Task: estimate the r2SCAN+rVV10 result for tetragonal BaNb4O6 (001) on top of rhombohedral Bi (01-12).
Answer: W_sep 0.744 J m-2, shortest distance across the interface 3.11 Å and work function of BaNb4O6 minus that of Bi -0.913 eV

Q: What does r2SCAN+rVV10 give for tetragonal MgF2 (100) on top of cubic MgSe2 (100)?
A: The W_sep is 0.712 J m-2, the shortest distance across the interface is 2.04 Å and the interface dipole potential is -0.181 eV.

Task: estimate the r2SCAN+rVV10 result for cubic BaS (100) on top of cubic Lu2O3 (100).
Answer: W_sep 1.35 J m-2, shortest distance across the interface 2.46 Å and interface dipole potential 0.694 eV

Q: What does r2SCAN+rVV10 give for fluorite-type NiSi2 (110) on top of B20 PdGa (100)?
A: The W_sep is 1.95 J m-2, the shortest distance across the interface is 2.30 Å and the work function of NiSi2 minus that of PdGa is 0.119 eV.

Task: estimate the r2SCAN+rVV10 result for P4/nmm PbClF(001) on F-43m GaAs(110), fit 2.
Answer: W_sep 0.192 J m-2, shortest distance across the interface 3.50 Å and interface dipole potential 0.0370 eV

Q: What does r2SCAN+rVV10 give for cubic BaF2 (110) on top of rhombohedral GeTe (11-20)?
A: The W_sep is 0.275 J m-2, the shortest distance across the interface is 2.89 Å and the interface dipole potential is -0.874 eV.

Q: What does r2SCAN+rVV10 give for V (110) on a corundum-type Al2O3 (01−12) substrate (remark: this method failed a lab check: a work of adhesion's change between two substrates)?
A: The W_sep is 2.24 J m-2, the Wad (capped at 2γ_metal) is 2.24 J m-2 and the contact angle (CA) is 104 degrees.

Q: What does r2SCAN+rVV10 give for hexagonal BN (0001) on top of orthorhombic CsS (011)?
A: The W_sep is 0.237 J m-2, the shortest distance across the interface is 3.38 Å and the interface dipole potential is 0.187 eV.

Q: What does r2SCAN+rVV10 give for cubic CaO (100) on top of orthorhombic BaSiO3 (001)?
A: The W_sep is 0.567 J m-2, the shortest distance across the interface is 2.42 Å and the interface dipole potential is 0.544 eV.

Task: estimate the r2SCAN+rVV10 result for fcc Pt (110) on top of bcc W (111), coincidence cell 4.
Answer: W_sep 6.34 J m-2, shortest distance across the interface 2.55 Å and work function of Pt minus that of W 1.19 eV

Task: estimate the r2SCAN+rVV10 result for cubic Co2MnSi (111) on top of cubic Li2S (111) (remark: this method failed a lab check: work of separation).
Answer: W_sep 1.87 J m-2

Task: estimate the r2SCAN+rVV10 result for cubic LiCl (100) on top of tetragonal Ca2ZnN2 (001), coincidence cell 2.
Answer: W_sep 0.403 J m-2, shortest distance across the interface 1.89 Å and interface dipole potential 0.490 eV